Calculated properties

crystal & space group & case & functional & remark & result \\
\hline
InGaZnO$_4$ with an amorphous structure & - & O atom (bonded to 2 In and 2 Zn; 3.28 Å from the defect) at an O vacancy holding one H (charge +1; as H on metal; the missing O was bonded to 1 In and 3 Zn; nearest metals Zn at 1.9 Å, Zn at 2.0 Å, In at 2.0 Å, Zn at 2.8 Å and Zn at 3.3 Å) & LAK on r²SCAN geometries & such values missed their lab check; a learned potential made the glass; includes a lasting rearrangement of the glass & ¹⁷O quadrupole coupling C_Q (eQV_zz/h) 2.26 MHz \\
Cl$_2$ adsorbed on TiN(111) terminated by a NH monolayer that continues the N sublattice & - & coverage 1.08 per nm², reacted: split into 2 × Cl (on Ti), 1 Cl-Cl bond opened & r²SCAN+rVV10 & an idealized termination & shortest Cl-Ti bond length between adsorbate and surface 2.38 Å; N-H(surf)···Cl hydrogen bond length (shortest, H···Cl) 2.45 Å \\
the transition state of the gas-phase reaction HfCpCl3 + SiH3OSiOSiH3 → Hf(SiCl(OSiH3)2)CpCl2 & - & singlet path, step 2 of 2; second reactant: a molecular model of a twofold Si, which is a silylene; surface modeled: silica & ωB97X-D3(BJ) & another of the model's groups binds in the highest saddle, which may lie too low & length of the Hf–Cl bond that is cleaved in the reaction 3.19 Å; MBO of the Hf–Cl bond that breaks in the reaction 0.20; Hf–Si distance (bond formed in the reaction) 2.65 Å; Mayer bond index of the Hf-Si bond that the reaction creates 0.84; Si–Cl distance (bond formed in the reaction) 2.14 Å; Mayer bond index of the Si-Cl bond that the reaction creates 0.96 \\
H$_2$SO$_4$-aided reaction of Si(NHSiH$_3$)$_2$(OH)-NHSiH$_3$ (SiN cluster model) with liquid water to break the Si-N bond & - & 3 further explicit waters, etchant at 1 mol/L, its parts already together, associative path & ωB97M-V/SMD//B3LYP-D4 & this method missed its lab check & free energy of adduct intermediate IM3 with respect to the isolated reactants at 25 °C 1.0 kJ mol⁻¹; ΔG$_{TS4}$ relative to the sum of the isolated reactants (Si-N scission, T = 25 °C) 11.6 kJ mol⁻¹; relative Gibbs energy of the post-reaction complex (25 °C, separated reactants as zero) -38.6 kJ mol⁻¹ \\
Ta & Im$\bar{3}$m, cubic & interstitial H diffusion, no tunneling & r²SCAN + harmonic transition-state theory & this method missed its lab check on activation energies & log₁₀ D (D in m²/s) at 100 °C -9.1; log₁₀ D (D in m²/s) at 400 °C -8.1; log₁₀ D (D in m²/s) at 800 °C -7.5; diffusion activation energy Q (from the slope of the Arrhenius plot at 400 °C) 0.19 eV; log₁₀[D₀/(m² s⁻¹)] at 400 °C -6.7 \\
Si(111) terminated with one Cl per outermost Si atom & - & etch step H(g) → H (on the site's own Si), with the surface's Si-Si (the named bond) parted (the first reaction of H• near the Si-Si back bond of (*Si)2SiCl2; once the site has reacted with 1 Cl2), 1.15 nm² cell & r²SCAN+rVV10 & this method missed its lab check on barriers; an adsorbed atom starts beneath the surface; another bond may react more easily; includes the strain of a crowded layer; its electronic state is in doubt; semilocal DFT tends to lower or remove radicals' barriers; the path was followed in a higher electronic state & transition-state energy relative to the final state, E$_{TS}$ − E$_{FS}$ 2.57 eV \\
ionizing collision of an electron with a free B(SiCl$_3$)Cl$_2$ molecule producing B(SiCl$_3$)Cl + Cl⁺ + 2e & - & - & r²SCAN-D4//ωB97X-D3(BJ) & not checked against measurements & thermochemical threshold at 0 K 17.99 eV \\
(101) surface of α-cristobalite SiO$_2$ with 4.9 Q³ silanols/nm² & - & band of the O-H stretch of hydrogen-bonded OH bonded to Si (one mode per cell) at the reacting site after the step Hf-O-H* + HfCl4 → Hf-O-HfCl3* + HCl (earlier: HfCl4 binds at O-H and loses Cl as HCl, then H2O replaces the grafted group's Cl with OH, releasing HCl (three times)), 1.6 nm² cell & r²SCAN+rVV10 & such values missed their lab check in r2SCAN+rVV10; the product may have lower forms & harmonic frequency ω 3550 cm⁻¹; harmonic wavenumber after deuteration (H → D) 2589 cm⁻¹ \\
AbA CaC AcA CaC AbA polytype of 5-layer WS$_2$ & - & sites lettered from the bottom, anions in capitals & rev-vdW-DF2 & not checked against measurements & ⟨φ⟩_2 − ⟨φ⟩_1 (layer averages of the electrostatic potential at the atoms, numbered from the lowest layer) 68.3 mV; ⟨φ⟩_3 − ⟨φ⟩_2 (layer averages of the electrostatic potential at the atoms, numbered from the lowest layer) 0.0 mV; ⟨φ⟩_4 − ⟨φ⟩_3 (layer averages of the electrostatic potential at the atoms, numbered from the lowest layer) 0.0 mV; ⟨φ⟩_5 − ⟨φ⟩_4 (layer averages of the electrostatic potential at the atoms, numbered from the lowest layer) -68.3 mV \\
CH$_3$CCH* → CH$_3$CC* + H* on Al/Rh-terminated RhAl(110) & - & - & harmonic transition-state theory on rev-vdW-DF2 & this method missed its lab check on barriers & log10(k$_1$/s⁻¹), forward step, T = 200 °C 1.1; log10(k$_1$/s⁻¹), forward step, T = 300 °C 3.4; log10(k$_1$/s⁻¹), forward step, T = 400 °C 5.1; log10 of the reverse reaction rate per site in s⁻¹ at unit coverages and 300 °C 5.8; log10 of the reaction probability per gas-surface collision at 300 °C 0.0 \\
6-atom Ag cluster on the bare MgO(100) surface & - & unreacted with the surface & r²SCAN+rVV10 & this method missed its lab check & energy of the heaped or upright form less the flat-lying form 0.04 eV \\
reactant complex of the gas-phase ligand exchange Co(acac)2 + BH3 → CoH(acac) + BH2OC(CH3)(CHC(CH3)(O)) & - & quartet; acac: acetylacetonate & ωB97M-V//ωB97X-D3(BJ) & not checked against measurements & H − H(separated reactants) at 298 K -88.7 kJ mol⁻¹ \\
elementary step Al(C$_2$H$_5$)Cl* → Al(C$_2$H$_5$)* + Cl* on the Al-terminated (110) surface of γ-TiAl & - & - & RPBE//rev-vdW-DF2 & - & barrier height from the adsorbed reactant to the transition state 0.16 eV \\
CO$_2$ adsorbed on the W(110)(2×1)-O surface with O in threefold hollows at 1/2 ML & - & coverage 0.88 per nm², intact & r²SCAN+rVV10 & not checked against measurements; a lower site may have been missed & adsorption energy (negative if bound) -0.70 eV \\
gaseous MnMe(CO)4⁺ & - & quartet, cation of: tetracarbonyl(methyl)manganese & ωB97X-D3(BJ) & a ground state's spin is unsure & minimum Hirshfeld spin population of an individual coordinated CO 0.00; highest Hirshfeld spin population among the CO ligands 0.06 \\
Ru & P63/mmc & jump of one solute V atom into a neighboring Ru vacancy, 2.7 Å jump with fractional vector 1, 1, 0 & DFT-r2SCAN & not checked against measurements & activation barrier for the jump 1.39 eV \\
SiC & P63mc & 4H polytype, in shear on (10-10) along [-12-10], other stresses relaxed & RPBE & not checked against measurements & critical engineering shear strain at the stress peak 28 % \\
Al2O3 on Al0.25Ga0.75N(0001) & - & model's 16 N atoms bonded to four Ga in the Al0.25Ga0.75N in a stack & PBEsol on HSE06 geometries & atoms' shifts narrowly missed their lab check; one small model of the interface; the glass has partly ordered & average N 1s binding-energy shift in the initial-state approximation, referenced to the mean of the nitrogen atoms inside the Al$_{0.25}$Ga$_{0.75}$N 0.18 eV; min. initial-state N 1s CLS (vs. Al$_{0.25}$Ga$_{0.75}$N interior average) 0.10 eV; highest initial-state N 1s core-level shift with respect to the mean in the Al$_{0.25}$Ga$_{0.75}$N interior 0.32 eV \\
Cu2O(100) with 5.6 bridging OH per nm² (a model of copper's native oxide) & - & reaction Si(nPr)(OMe)3 → Si(nPr)(OMe)2* + OMe* (Si(nPr)(OMe)3 = trimethoxy(propyl)silane), 1.43 nm² cell, gas at 10 Pa & transition-state theory on optB88-vdW//r²SCAN+rVV10 & r2SCAN+rVV10 missed its lab check on sticking probabilities; a lower path may exist; a product has no bond to the surface, and might desorb; the product can fall back, so it assumes a further step that takes 1 s; with estimated vibrations & log10 of the net rate per site in s⁻¹ at 150 °C, ignoring competing reactions -5.7; log10 of the net rate per site in s⁻¹ at 250 °C, ignoring competing reactions -5.8; log10 of the net rate per site in s⁻¹ at 350 °C, ignoring competing reactions -7.4; log10 of the net rate per site in s⁻¹ at 450 °C, ignoring competing reactions -8.8 \\
hexagonal TaSi$_2$ & - & (0001) top surface, current along [11-20], single crystal with fully diffuse surfaces & r²SCAN + a Boltzmann size-effect model & not checked against measurements; its bulk resistivity comes from a calculation that missed its lab check & ρ(295 K) of a square wire, w = h = 5 nm 64.7 μΩ cm; ρ(295 K) of a square wire, w = h = 10 nm 51.5 μΩ cm; ρ(295 K) of a square wire, w = h = 20 nm 44.4 μΩ cm \\
excess Cs atom in non-crystalline InGaZnO$_4$ & - & charge +1, Fermi level at mid-gap, mean over cells' lowest sites & DFT-r2SCAN & not checked against measurements; a learned potential made the glass & solution energy relative to bulk Cs -1.26 eV; solution energy relative to an isolated Cs atom -1.93 eV \\
ferroelectric orthorhombic HfO$_2$ & - & Hf-site Ta, net spin 2 μB at charge -1 and 1 μB at charge -2 & DFT-HSE06 & one charge is never the lowest (negative U) & charge-state transition level (-2/-1) referenced to the VBM 5.41 eV; charge-state transition level (-2/-1) under the CBM 0.68 eV \\
reaction NH* + O* → OH* + N* on Sc/Si-terminated ScSi(010) (axes c < a < b) & - & - & harmonic transition-state theory on RPBE//rev-vdW-DF2 & the program warned about an electronic state; a lower minimum lies just before the saddle & log10 of the site-normalized forward rate constant in s⁻¹ at unit coverages, 200 °C 11.0; log10 of the site-normalized forward rate constant in s⁻¹ at unit coverages, 300 °C 11.3; log10 of the site-normalized forward rate constant in s⁻¹ at unit coverages, 400 °C 11.5 \\
polar orthorhombic (Pca21) ZrO2 with Y on 6.25% of the cation sites, Si on 3.12% of the cation sites and compensating vacancies on 1.56% of the O sites & - & stress-free, one quasi-random Zr29Y2SiO63 cell, single domain, axis 1 the long one and 3 along the polarization as counted from fluorite & DFT-r2SCAN & not checked against measurements & d31 piezoelectric coefficient -1.0 pm/V; d32 piezoelectric coefficient -2.6 pm/V; d15 piezoelectric coefficient 1.6 pm/V; d24 piezoelectric coefficient 13.1 pm/V \\
Be$_{17}$Hf$_2$ & R$\bar{3}$m, rhombohedral & r2SCAN structure & r²SCAN + Boltzmann transport with a constant relaxation time & this method missed its lab check on Hall coefficients for a constant mean free path & ordinary R$_H$ at 295 K (H ∥ a, low-field limit, negative if electron-like) 2.92 ×10⁻¹⁰ m³/C; low-field ordinary Hall coefficient R$_H$ at 295 K for B ∥ c 2.06 ×10⁻¹⁰ m³/C; orientationally averaged weak-field ordinary Hall coefficient at 295 K 2.63 ×10⁻¹⁰ m³/C \\
diffusion of the Co self-interstitial along the coincidence interface of B20 CoSi(001) with two sheets of graphene & - & matched at 4:15 surface cells, rotated by 15°, graphene strained by 0.8% and -3% & r²SCAN+rVV10 & the same calculation in r2SCAN missed its lab check; an idealized interface; the host has moments that may be an artifact; not relaxed in its magnetic state; the interface was relaxed in a higher electronic state & migration energy along [100] 1.63 eV \\
a-Si$_3$N$_4$ surface bearing 4.3 NH$_2$ groups and 4.3 NH groups per nm² & - & reaction N-[C3H7Cl2Si]* + MoO2Cl2 → N-MoOCl2(O[C3H7Cl2Si])* at a full inhibitor layer of trichloro(propyl)silane (bound by Si(nPr)Cl3 + H* → SiC3H7Cl2* + HCl; 2.6 per nm²), 1.16 nm² cell, gas at 10 Pa & transition-state theory on r²SCAN+rVV10 & not checked against measurements; its edge-sharing tetrahedra may be unusually reactive; one patch of a glass that a learned potential made; the product can fall back, so it assumes a further step that takes 1 s; the slab has a lower form; the top may be a constrained point on the way into the layer; with estimated vibrations & log10 of the net rate per site in s⁻¹ at 250 °C, ignoring competing reactions -17.9; log10 of the net rate per site in s⁻¹ at 400 °C, ignoring competing reactions -14.0; log10 of the net rate per site in s⁻¹ at 550 °C, ignoring competing reactions -12.5 \\
elementary step Al(CH3)3* + TiI4* → Al(CH3)3I* + TiI3* on Al-terminated Al3Ti(110) & - & - & r²SCAN+rVV10//rev-vdW-DF2 & the same calculation in rev-vdW-DF2 missed its lab check; may include the slab's own magnetism; close to its periodic image, so may depend on the cell's size; the path may rise further; a much lower path may exist; only an estimate, as no saddle converged & E$_a$ relative to separately adsorbed reactants 1.91 eV \\
amorphous TiO$_2$ surface with an OH density of 4.1 nm⁻² & - & reaction O-H* + Hf(NMe2)4 → O-Hf(NMe2)3* + HNMe2 (Hf(NMe2)4 = tetrakis(dimethylamido)hafnium) at a full inhibitor layer of pyridine (bound by pyridine + H* → C5H6N*; 1.4 per nm²), less one molecule per cell,, 1.46 nm² cell & HSE06-D3(BJ)//r²SCAN+rVV10 & not checked against measurements; from a constrained structure, not a true saddle; one patch of a glass that a learned potential made & transition-state energy referenced to the reactants at infinite separation -2.30 eV; activation barrier from the adsorbed state 0.08 eV; transition-state energy difference between the inhibited and uninhibited surfaces (inhibited − uninhibited, each at its best site) 0.03 eV \\
first intermediate in the aqueous cleavage of the Si-Ge bond of Si(GeH3)F2-GeH3 (a cluster model of SiGe) by F⁻ & - & 3 further explicit waters, etchant at 1 mol/L, associative path; at this point: adduct & ωB97M-V/SMD//B3LYP-D4 & - & Si-Ge Wiberg bond order (bond to the leaving group) 0.91; intrinsic atomic orbital (IAO) charge on the Si center 1.29 e; charge of the departing Ge atom in the intrinsic atomic orbital basis 0.15 e \\
reaction MoCpN* → Mo(Cp)* + N* on Mo(111) & - & - & RPBE//rev-vdW-DF2 & - & barrier height from the adsorbed reactant to the transition state 0.76 eV \\
Si2N2O & Cmc21 & vacancy of O next to interstitial H, charge -1, C1 symmetry, local vibrational mode: the highest of 2, mainly a stretch of Si-H & DFT-r2SCAN & - & fractional contribution of the defect's hydrogen atom to the kinetic energy of the mode 0.97; kinetic energy distribution (KED) fraction for one silicon atom 1.55 Å from the defect's hydrogen 0.02 \\